Simulation summary

| Formula | Space group | Case | Method | Result |
|---|---|---|---|---|
| W2Ni3P | P63/mmc | partner: Zn(0001) | r²SCAN+rVV10 | r2SCAN+rVV10 work of adhesion W_ad with Zn(0001) 3.41 J m-2 |
| Zr2Si | I4/mcm | partner: Zn(0001) | r²SCAN+rVV10 | r2SCAN+rVV10 work of adhesion W_ad with Zn(0001) 3.33 J m-2; wetting ratio W_ad/2γ with Zn(0001) (r²SCAN+rVV10) 2.79 |